| Compound | System | Functional | Remark | Reaction energy [eV] |
|---|---|---|---|---|
| As• defect bonded to one each of Al, Ga and In near the Al2O3/In0.5Ga0.5As(001) (As-terminated) interface | 1.0 Å into the In0.5Ga0.5As from interface 2, the lower As-terminated (001) face of In0.5Ga0.5As against Al2O3, total charge 0, reaction: As-H + H2O → As-OH + H2 | HISS | one path at one site in one model; an end point may not be fully relaxed; the path dips below its start; not checked against measurements | 1.25 |
| N dangling bond (backed by three Ga) near the interface of SiO2 on the polar faces of GaN | 0.8 Å into the GaN from interface 2, the N face, (000-1), of GaN against SiO2, total charge 0, reaction: N• + H2 → N-H + H | RPBE | one path at one site in one model; not checked against measurements | -0.18 |
| N vacancy near the Si3N4/polar-GaN interfaces | 5.3 Å into the amorphous Si3N4 from interface 2, the N face, (000-1), of GaN against Si3N4, total charge +2, reaction: H in the N vacancy → the vacancy + H on a nearby anion | HISS | one path at one site in one model; not checked against measurements | 0.46 |
| dangling bond of Ge3≡Ge• type near the Ge(001)/GeO2 interface | 0.9 Å into the Ge from interface 1, total charge 0, reaction: Ge• + HF → Ge-F + H | HSE06 | one path at one site in one model; not checked against measurements | 1.84 |